Crystal & Symmetry & System & Theory & Result \\
\hline
marcasite-type OsP2 & No. 58 & temperature: 300 & PBEsol & phonon thermal conductivity κ_ph in the best heat-conducting direction at 300 K (Boltzmann transport, PBEsol functional) 46.69 W/(m K); smallest principal value of the PBEsol lattice thermal conductivity tensor at 300 K 41.88 W/(m K); lattice thermal conductivity anisotropy ratio (max/min) at 300 K in PBEsol 1.1; average κ_L at 300 K without isotope scattering (PBEsol, phonon BTE) 44.82 W/(m K); average fractional linewidth Γ/ω at T = 300 K from the phonon BTE with PBEsol force constants 0.5 %; mean free path at which the normalised cumulative κ_ph reaches 0.5 at 300 K in PBEsol BTE calculations 180.7 nm \\
LiCuSn & No. 216 & - & PBEsol & net spin moment 0.0 μB/atom \\